| crystal | space group | case | theory | result |
|---|---|---|---|---|
| Ti₆C₂N | P4₂/mnm, no. 136 | - | DFT-r2SCAN | a-axis thermal pressure coefficient at room temperature 3.1 MPa/K; ∂Pb/∂T at constant strain at room temperature 3.1 MPa/K; temperature derivative of thermal pressure in the c direction at room temperature 3.4 MPa/K |
| C₆H₁₅NO₈ | P2₁, no. 4 | - | r2SCAN+rVV10 and r2SCAN | wavenumber ν̃ of the most intense IR line 1947 cm-1; band strength A of the most intense IR absorption 3551 km/mol; sum of IR intensities 25766 km/mol; highest longitudinal-optic (LO) polar mode frequency 3433 cm-1 |
| BaNiCr₂O₈ | R-3, no. 148 | calculated at 300 K | r2SCAN+U | 100 × F_cubic/F_harmonic at classical thermal displacements 14; % of heat-carrying phonon scattering from 4ph processes 9; percent of lattice heat conduction due to interband phonon tunneling 9 |
| SrZr(BO₃)₂ | R-3, no. 148 | calculated at 300 K | DFT-r2SCAN | median phonon MFP for thermal transport 16 nm; thermal-conductivity-weighted median phonon group velocity 3.0 km/s; median relaxation time of heat-carrying phonons 5.3 ps |